Simulation summary

When La2SnSe [I41/amd] is calculated with HSE, the V/N is 32 A^3/atom.
We ran r2SCAN+rVV10 on SnInSb [Pnma] and found that its V/N is 28 A^3/atom.
We ran r²SCAN on TiScB₄ [P6/mmm] and found that its V/N is 9 A^3/atom.
When ThCu6Al6 [Immm] is calculated with r²SCAN, the V/N is 15 A^3/atom.